Q: What does PET-OMat-S (machine-learned potential) give for ZrTiNi2Au2Al2 (space group P3m1) (remark: without LO-TO splitting)?
A: The highest zone-center phonon is 323 cm⁻¹.